Computed values

CH3CH2OH* → CH3CHOH* + H* on Ru(0001) precovered with 2.9 PF3/nm², 1.02 nm² cell by optB88-vdW//rev-vdW-DF2 (remark: the same calculation in rev-vdW-DF2 missed its lab check on clean surfaces' barriers; any barrier to entering the layer is left out) => energy of the transition state relative to the gas-phase reactant -0.30 eV
gas-phase reaction of the rhodium amidinate complex Rh(Me-amd)(CO)2 with CH3 to form Rh(CH3NC(CH2)NCH3)(CO)2 and CH4, Me-amd: N,N'-dimethylacetamidinate by ωB97M-V//ωB97X-D3(BJ) (remark: this method missed its lab check on activation energies) => activation enthalpy at 298 K (from separated reactants, doublet path) 40.1 kJ/mol
individual Sc atom on a free-standing 1H-MoSe2 monolayer in which O occupies one Se site of the upper Se plane, where it lands from above by r²SCAN+rVV10 => Bader charge of Sc 1.62 e, Hirshfeld moment of Sc 0.14 μB, net spin moment 1 μB, shortest Sc-O distance 2.00 Å, shortest Sc-Se distance 2.48 Å, shortest Sc-Mo distance 2.75 Å
Ti substituting for Sc at the coincidence interface of Al3Sc(111) with Si-terminated 3C-SiC(111), one solute atom per 1.16 nm², matched at 4:13 surface cells, rotated by 13.9°, SiC strained by 4.1% and 4.1% by r2SCAN meta-GGA (remark: not checked against measurements; an idealized interface, with no sites tried inside the SiC; the conductor would break within itself first) => free-surface segregation energy from a substitutional site in bulk Al3Sc (negative if bound) (solute on the Al3Sc fracture surface) -0.23 eV
bare monoclinic ZrO2(-111), surface Zr atom (bonded to 5 O, and to O of the adsorbate; 1.1 Å below the adsorbate-free surface's top heavy atom) beside intact adsorbed EtCOOH, coverage 0.75 per nm² by r²SCAN ΔSCF on r²SCAN+rVV10 geometries (remark: its lab check passed, but had no case like this; at best metastable, as a reacted form is lower; a bond of the surface opens; less sure for a transition metal in a compound) => core-level Zr 3d5/2 binding-energy shift (relative to the substrate's own line) -0.11 eV, initial-state part of the Zr 3d5/2 shift (relative to the substrate's own line) -0.27 eV, final-state (screening) part of the Zr 3d5/2 shift (relative to the substrate's own line) 0.16 eV
SiH3Cl* → SiH3* + Cl* on the Si-terminated tetragonal MoSi2(112) surface with 1.8 C6H6/nm² preadsorbed, 1.65 nm² cell by harmonic transition-state theory on rev-vdW-DF2 (remark: this method missed its lab check on clean surfaces' barriers) => log10 of the forward rate constant in s⁻¹ (200 °C) 4.9, log10 of the forward rate constant in s⁻¹ (300 °C) 6.0, log10 of the forward rate constant in s⁻¹ (400 °C) 6.8, log10 of the reaction probability per collision from the gas (300 °C, if the layer doesn't block it) -5.3
gas-phase protolysis Cu(P(CH3)3)Cp + HI → Cu(P(CH3)3)I + CpH by r²SCAN-D4//ωB97X-D3(BJ) (remark: the same calculation in ωB97M-V missed its lab check on transition metals' reaction enthalpies) => reaction enthalpy at 298 K -64.9 kJ/mol
hexafluorobutadiene adsorbed on amorphous HfO2 with 6.7 F per nm², coverage 0.84 per nm², intact by rev-vdW-DF2//r²SCAN+rVV10 (remark: not checked against measurements; one small patch, and a learned potential made the glass; the surface is metastable, as it has a lower form) => adsorption energy (negative if bound) -0.64 eV
Si-O bond breaking by HF(aq) in SiGe modeled as a Si(GeH3)3-OH cluster, 3 further explicit waters, etchant at 1 mol/L, associative path by ωB97M-V/SMD//B3LYP-D4 (remark: this method missed its lab check) => gas-phase electronic part of the Gibbs energy barrier at 25 °C 51.9 kJ/mol, continuum solvation part of the Gibbs energy barrier at 25 °C -46.4 kJ/mol, zero-point part of the Gibbs energy barrier at 25 °C 2.3 kJ/mol, thermal enthalpy part of the Gibbs energy barrier at 25 °C -2.2 kJ/mol, entropic (-TΔS) part of the Gibbs energy barrier at 25 °C 56.4 kJ/mol
Be-doped AlAs (F-43m, 6.25% of Al sites substituted, 1.4×10²¹ cm⁻³), periodic array of neutral dopants, at the undoped r2SCAN lattice, no spin-orbit coupling by LAK on r²SCAN geometries (remark: not checked against measurements) => Fermi level below the valence band edge (undoped host with as many holes in rigid bands) 0.231 eV, density of states at the Fermi level (undoped host with as many holes in rigid bands) 8.9e+21 per eV per cm³
amorphous In-Zn oxide (In:Zn = 1:1), O atom (neighbours Zn at 1.91 Å (which has 4 O), Zn at 2.00 Å (4 O), Zn at 2.01 Å (4 O), In at 2.13 Å (4 O); 2.89 Å from the defect) at an O vacancy (charge 0; the missing O was bonded to 1 In and 2 Zn; nearest metals Zn at 1.4 Å, Zn at 1.7 Å, In at 1.9 Å, Zn at 3.4 Å and Zn at 3.5 Å) by r2SCAN meta-GGA (remark: such values missed their lab check; a learned potential made the glass) => quadrupole coupling C_Q of ¹⁷O -1.61 MHz, field-gradient asymmetry η 0.42
initially clean Al(111) surface with O at a coverage of 10.9 × 10¹⁴ cm⁻², recoil ejection of Al from the surface, kick along the outward normal to the Al atom, which has 9 Al-Al and 3 Al-O bonds to the surface and lies 0.68 Å below the highest atom, 0.83 nm² cell at 0 K by r²SCAN molecular dynamics (remark: this method missed its lab check on differences between elements' cohesive energies) => threshold recoil energy 9.03 eV, ratio of the threshold recoil energy to the frozen-atom removal energy 1.12
InP (space group F-43m), ordered substitutional alloy with Mg occupying 1/8 of the In sites, neutral In7MgP8 cell of symmetry F-43m, in shear on (111) along [11-2], other stresses relaxed by r2SCAN meta-GGA => volume change (at 38.5% shear strain) -5.7 %, volume change (at 40.2% shear strain) -6.4 %, volume change (at 42% shear strain) -7.1 %
OH-covered amorphous InGaZnO4 (6.9 nm⁻²), etch step *Zn + *OH + HF(g) + HF(g) → *Zn-F + HF(g) + H2O(g) (HF turning OH into H2O, with a second HF as the proton's relay, with its F going to Zn), 1.16 nm² cell by r²SCAN+rVV10 (remark: one patch of a glass that a learned potential made; the surface is metastable, as it has a lower form) => length of the new Zn-F bond in the product 1.94 Å
bare Si(100) in the p(2×2) buckled-dimer reconstruction, C atom (in C4H10N; bonded to 2 H, N and C; one of 2 alike) of reacted SiH2(NEt2)2 (split into C4H12NSi (on Si) and C4H10N (on Si)), coverage 0.42 per nm² by PBEsol ΔSCF on r²SCAN+rVV10 geometries (remark: its lab check passed, but had no case like this; other products may be lower) => core-level C 1s binding energy (from the vacuum level of the adsorbate-free surface, calibrated to one measured line) 290.46 eV
reaction Ir(C2H4)2(Cp)* → Ir(C2H4)2* + (Cp)* on Ir(211) precovered with 7.7 O per nm², 1.82 nm² cell by RPBE//rev-vdW-DF2 (remark: the barrier may be too high, as the path starts above the reactants' lowest state; a lower path may have been missed; any barrier to entering the layer is left out; DFT didn't follow the whole path) => energy of the transition state relative to the gas-phase reactant 1.55 eV